Computed values

r2SCAN meta-GGA run on amorphous GaZnO_x (Ga/Zn = 1/2), O atom (bonded to 2 Ga and 1 Zn; 2.99 Å from the defect) at interstitial H (charge -1; as H on metal; nearest metals Zn at 1.6 Å, Zn at 1.7 Å, Ga at 2.7 Å, Zn at 3.0 Å and Ga at 3.5 Å) (remark: such values missed their lab check; a learned potential made the glass; usually not the lowest form at this charge; includes a lasting rearrangement of the glass) finished: ¹⁷O quadrupolar coupling constant C_Q = 5.17 MHz, EFG asymmetry parameter η = 0.73
r2SCAN meta-GGA run on amorphous In-Zn oxide (In:Zn = 2:1), O atom (bonded to 3 In and 1 Zn at 1.96 to 2.42 Å), defect-free, quenched sample 8 (remark: such values missed their lab check; a learned potential made the glass; the sign means little, as η is near 1) finished: ¹⁷O quadrupolar coupling constant C_Q = -2.52 MHz, EFG asymmetry parameter η = 0.93
HSE06 on r²SCAN geometries run on amorphous In-Zn oxide (In:Zn = 1:3), O atom (bonded to 2 In and 2 Zn; to 1 In and 3 Zn without the defect; 2.99 Å from the defect) at an O vacancy holding two H (charge +2; as one H on metal and a hydroxyl; the missing O was bonded to 4 Zn; nearest metals Zn at 1.9 Å, Zn at 1.9 Å, Zn at 2.1 Å, Zn at 3.2 Å and Zn at 3.4 Å) (remark: such values missed their lab check; a learned potential made the glass; the sign means little, as η is near 1) finished: ¹⁷O quadrupolar coupling constant C_Q = -1.28 MHz
r2SCAN meta-GGA run on amorphous mixed oxide of indium, gallium and zinc in the atomic proportions 3:2:1, O atom (bonded to 3 In and 1 Zn at 2.03 to 2.25 Å), pristine, quenched model 5 (remark: such values missed their lab check; a learned potential made the glass; the sign means little, as η is near 1) finished: ¹⁷O quadrupolar coupling constant C_Q = -1.75 MHz, EFG asymmetry parameter η = 0.94
r2SCAN meta-GGA run on amorphous mixed oxide of indium, gallium and zinc in the atomic proportions 1:2:1, O atom (bonded to 2 Ga and 1 Zn; to 2 Ga and 2 Zn without the defect; 2.85 Å from the defect) at interstitial H (charge -1; as a hydroxyl; nearest metals Zn at 2.3 Å, Zn at 2.4 Å, Ga at 2.6 Å, Zn at 2.8 Å and Ga at 3.1 Å) (remark: such values missed their lab check; a learned potential made the glass; metals trap two of the electrons, and in HSE06 such forms are almost never as stable as charge +1) finished: ¹⁷O quadrupolar coupling constant C_Q = 5.32 MHz, EFG asymmetry parameter η = 0.28
r2SCAN meta-GGA run on amorphous mixed oxide of indium, gallium and zinc in the atomic proportions 1:4:1, O atom (bonded to 3 Ga at 1.85 to 1.91 Å), pristine, quenched model 8 (remark: such values missed their lab check; a learned potential made the glass) finished: ¹⁷O quadrupolar coupling constant C_Q = 4.72 MHz, EFG asymmetry parameter η = 0.23
LAK on r²SCAN geometries run on amorphous InZnO_x (In/Zn = 5/1), O atom (bonded to 3 In and 1 Zn; 2.69 Å from the defect) at an O vacancy with one H 3.4 Å away (charge -1; as H on metal; the missing O was bonded to 3 In and 1 Zn; the metals nearest to the vacant site are In at 1.7 Å, In at 2.0 Å, In at 2.4 Å, In at 2.5 Å and Zn at 3.7 Å) (remark: such values missed their lab check; a learned potential made the glass; the structure isn't a minimum in HSE06; it may ionize in a larger cell; metals trap two of the electrons, and in HSE06 such forms are almost never as stable as charge +1) finished: ¹⁷O quadrupolar coupling constant C_Q = -1.59 MHz
HSE06 on r²SCAN geometries run on amorphous GaZnO_x (Ga/Zn = 5/1), O atom (bonded to 3 Ga; 2.95 Å from the defect) at an O vacancy (charge 0; the missing O was bonded to 2 Ga and 1 Zn; nearest metals Ga at 1.2 Å, Ga at 1.6 Å, Zn at 2.5 Å, Ga at 3.1 Å and Ga at 3.3 Å) (remark: such values missed their lab check; a learned potential made the glass) finished: ¹⁷O quadrupolar coupling constant C_Q = 5.62 MHz
LAK on r²SCAN geometries run on amorphous mixed oxide of indium, gallium and zinc in the atomic proportions 2:1:1, O atom (bonded to 4 In; 3.22 Å from the defect) at an O vacancy with one H 2.6 Å away (charge -1; as H on metal; the missing O was bonded to 1 In, 1 Ga and 2 Zn; the metals nearest to the vacant site are Ga at 1.6 Å, In at 1.7 Å, Zn at 2.2 Å, Zn at 2.3 Å and Zn at 3.6 Å) (remark: such values missed their lab check; a learned potential made the glass; metals trap two of the electrons, and in HSE06 such forms are almost never as stable as charge +1) finished: ¹⁷O quadrupolar coupling constant C_Q = 1.81 MHz
HSE06 on r²SCAN geometries run on amorphous InGaO_x (In/Ga = 1/5), O atom (bonded to 3 Ga; 3.91 Å from the defect) at an O vacancy (charge +2; the missing O was bonded to 1 In and 2 Ga; nearest metals Ga at 2.2 Å, Ga at 2.4 Å, Ga at 2.8 Å, Ga at 2.8 Å and In at 2.9 Å) (remark: such values missed their lab check; a learned potential made the glass; the sign means little, as η is near 1) finished: ¹⁷O quadrupolar coupling constant C_Q = 5.02 MHz
LAK on r²SCAN geometries run on amorphous InZnO_x (In/Zn = 1/1), O atom (bonded to 3 In and 1 Zn; 3.65 Å from the defect) at interstitial H (charge -1; as a hydroxyl; nearest metals In at 2.5 Å, In at 2.7 Å, In at 2.8 Å, In at 2.8 Å and In at 3.1 Å) (remark: such values missed their lab check; a learned potential made the glass; it may ionize in a larger cell; metals trap two of the electrons, and in HSE06 such forms are almost never as stable as charge +1; the sign means little, as η is near 1) finished: ¹⁷O quadrupolar coupling constant C_Q = -1.76 MHz
LAK on r²SCAN geometries run on amorphous InGaO_x (In/Ga = 1/1), O atom (bonded to 2 In and 2 Ga; 3.87 Å from the defect) at interstitial H (charge +1; as a hydroxyl; nearest metals Ga at 2.4 Å, Ga at 2.4 Å, In at 2.8 Å, In at 2.9 Å and Ga at 3.0 Å) (remark: such values missed their lab check; a learned potential made the glass; includes a lasting rearrangement of the glass) finished: ¹⁷O quadrupolar coupling constant C_Q = -1.86 MHz
r2SCAN meta-GGA run on amorphous In-Ga oxide (In:Ga = 1:2), O atom (bonded to 2 In and 1 Ga at 1.85 to 2.21 Å), defect-free, quenched sample 6 (remark: such values missed their lab check; a learned potential made the glass; the sign means little, as η is near 1) finished: ¹⁷O quadrupolar coupling constant C_Q = 5.66 MHz, EFG asymmetry parameter η = 0.93
r2SCAN meta-GGA run on amorphous In-Ga-Zn oxide (In:Ga:Zn = 2:1:3), O atom (bonded to 1 Ga and 2 Zn at 1.82 to 1.93 Å), defect-free, quenched sample 5 (remark: such values missed their lab check; a learned potential made the glass) finished: ¹⁷O quadrupolar coupling constant C_Q = 4.82 MHz, EFG asymmetry parameter η = 0.69
r2SCAN meta-GGA run on amorphous mixed oxide of indium, gallium and zinc in the atomic proportions 5:1:3, O atom (bonded to 2 In and 2 Zn at 1.97 to 2.15 Å), pristine, quenched model 6 (remark: such values missed their lab check; a learned potential made the glass) finished: ¹⁷O quadrupolar coupling constant C_Q = 3.60 MHz, EFG asymmetry parameter η = 0.17
HSE06 on r²SCAN geometries run on amorphous GaZnO_x (Ga/Zn = 1/1), O atom (bonded to 1 Ga and 2 Zn; 2.82 Å from the defect) at an O vacancy holding two H (charge 0; as two H on metals; the missing O was bonded to 2 Ga and 1 Zn; nearest metals Ga at 1.7 Å, Ga at 2.9 Å, Ga at 3.1 Å, Zn at 3.6 Å and Ga at 3.7 Å) (remark: such values missed their lab check; a learned potential made the glass; includes a lasting rearrangement of the glass) finished: ¹⁷O quadrupolar coupling constant C_Q = 5.44 MHz
r2SCAN meta-GGA run on amorphous mixed oxide of indium, gallium and zinc in the atomic proportions 1:3:2, O atom (bonded to 1 In and 2 Ga; 3.16 Å from the defect) at interstitial H (charge -1; as H on metal; nearest metals In at 1.9 Å, Ga at 1.9 Å, Zn at 2.0 Å, Ga at 3.1 Å and Ga at 3.3 Å) (remark: such values missed their lab check; a learned potential made the glass; usually not the lowest form at this charge) finished: ¹⁷O quadrupolar coupling constant C_Q = 5.73 MHz, EFG asymmetry parameter η = 0.27
HSE06 on r²SCAN geometries run on amorphous mixed oxide of indium, gallium and zinc in the atomic proportions 2:3:1, O atom (bonded to 1 In, 2 Ga and 1 Zn; 2.79 Å from the defect) at interstitial H (charge -1; as H on metal; nearest metals Ga at 1.7 Å, In at 1.9 Å, Ga at 2.8 Å, Ga at 3.0 Å and Ga at 3.0 Å) (remark: such values missed their lab check; a learned potential made the glass; usually not the lowest form at this charge) finished: ¹⁷O quadrupolar coupling constant C_Q = 3.58 MHz
LAK on r²SCAN geometries run on amorphous GaZnO_x (Ga/Zn = 1/5), O atom (bonded to 2 Ga and 1 Zn; 3.00 Å from the defect) at an O vacancy holding two H (charge +2; as one H on metal and a hydroxyl; the missing O was bonded to 1 Ga and 3 Zn; nearest metals Ga at 1.8 Å, Zn at 1.9 Å, Zn at 2.5 Å, Ga at 3.2 Å and Zn at 3.2 Å) (remark: such values missed their lab check; a learned potential made the glass) finished: ¹⁷O quadrupolar coupling constant C_Q = 4.52 MHz
LAK on r²SCAN geometries run on amorphous In-Ga-Zn oxide (In:Ga:Zn = 2:1:2), O atom (bonded to 1 In, 1 Ga and 2 Zn; 3.42 Å from the defect) at interstitial H (charge -1; as a hydroxyl; nearest metals Zn at 2.6 Å, Zn at 2.7 Å, In at 2.7 Å, Ga at 3.0 Å and Zn at 3.2 Å) (remark: such values missed their lab check; a learned potential made the glass; it may ionize in a larger cell; metals trap two of the electrons, and in HSE06 such forms are almost never as stable as charge +1; includes a lasting rearrangement of the glass) finished: ¹⁷O quadrupolar coupling constant C_Q = -3.51 MHz
HSE06 on r²SCAN geometries run on amorphous GaZnO_x (Ga/Zn = 2/1), O atom (bonded to 1 Ga and 3 Zn at 1.93 to 2.02 Å), pristine, quenched model 3 (remark: such values missed their lab check; a learned potential made the glass) finished: ¹⁷O quadrupolar coupling constant C_Q = -2.74 MHz
HSE06 on r²SCAN geometries run on amorphous In-Ga-Zn oxide (In:Ga:Zn = 4:1:1), O atom (bonded to 4 In at 2.11 to 2.54 Å), defect-free, quenched sample 5 (remark: such values missed their lab check; a learned potential made the glass) finished: ¹⁷O quadrupolar coupling constant C_Q = 3.57 MHz
LAK on r²SCAN geometries run on amorphous InGaO_x (In/Ga = 3/1), O atom (bonded to 3 In and 1 Ga; 2.88 Å from the defect) at an O vacancy holding two H (charge +2; as one H on metal and a hydroxyl; the missing O was bonded to 2 In and 2 Ga; nearest metals Ga at 1.8 Å, In at 2.4 Å, Ga at 2.4 Å, In at 2.4 Å and Ga at 3.4 Å) (remark: such values missed their lab check; a learned potential made the glass; the sign means little, as η is near 1) finished: ¹⁷O quadrupolar coupling constant C_Q = 1.97 MHz
LAK on r²SCAN geometries run on a-InGaZnO4 obtained at a quenching rate of 3 K ps⁻¹, O atom (bonded to 1 In and 2 Ga; 3.63 Å from the defect) at an O vacancy with one H 2.4 Å away (charge -1; as H on metal; the missing O was bonded to 2 Ga and 1 Zn; the metals nearest to the vacant site are Zn at 1.4 Å, Ga at 1.4 Å, Ga at 2.0 Å, Zn at 3.4 Å and Zn at 3.7 Å) (remark: such values missed their lab check; a learned potential made the glass; it may ionize in a larger cell; metals trap two of the electrons, and in HSE06 such forms are almost never as stable as charge +1) finished: ¹⁷O quadrupolar coupling constant C_Q = 4.97 MHz
r2SCAN meta-GGA run on amorphous Ga2O3, O atom (bonded to 3 Ga; 3.65 Å from the defect) at an O vacancy holding one H (charge -1; as H on metal; the missing O was bonded to 3 Ga; nearest metals Ga at 1.6 Å, Ga at 1.9 Å, Ga at 2.1 Å, Ga at 3.2 Å and Ga at 3.4 Å) (remark: such values missed their lab check; a learned potential made the glass; metals trap two of the electrons) finished: ¹⁷O quadrupolar coupling constant C_Q = 5.58 MHz, EFG asymmetry parameter η = 0.30
HSE06 on r²SCAN geometries run on amorphous InZnO_x (In/Zn = 1/2), O atom (bonded to 1 In and 3 Zn; 2.98 Å from the defect) at an O vacancy holding two H (charge 0; as two H on metals; the missing O was bonded to 2 In and 2 Zn; nearest metals Zn at 1.9 Å, In at 2.4 Å, Zn at 2.6 Å, In at 2.8 Å and Zn at 3.0 Å) (remark: such values missed their lab check; a learned potential made the glass) finished: ¹⁷O quadrupolar coupling constant C_Q = -3.71 MHz
LAK on r²SCAN geometries run on amorphous mixed oxide of indium, gallium and zinc in the atomic proportions 3:1:2, O atom (bonded to 4 In; 2.75 Å from the defect) at an O vacancy (charge +2; the missing O was bonded to 4 In; nearest metals In at 2.3 Å, In at 2.4 Å, In at 2.5 Å, In at 2.6 Å and Ga at 3.5 Å) (remark: such values missed their lab check; a learned potential made the glass) finished: ¹⁷O quadrupolar coupling constant C_Q = -1.81 MHz
HSE06 on r²SCAN geometries run on glassy In2O3, O atom (bonded to 4 In; 3.58 Å from the defect) at an O vacancy (charge 0; the missing O was bonded to 4 In; nearest metals In at 1.8 Å, In at 1.9 Å, In at 2.2 Å, In at 2.9 Å and In at 3.5 Å) (remark: such values missed their lab check; a learned potential made the glass; it may ionize in a larger cell) finished: ¹⁷O quadrupolar coupling constant C_Q = 5.46 MHz